First-principles data

We ran rSCAN on Ag1 Cl1 Co1 Cs2 I5 [Cm, #8] (remark: doubtful: it includes the strain energy of another functional's geometry) and found that its energy of mixing from Cs2AgCoCl6 and Cs2AgCoI6 in the P-3m1 structure is 4.612 meV/atom.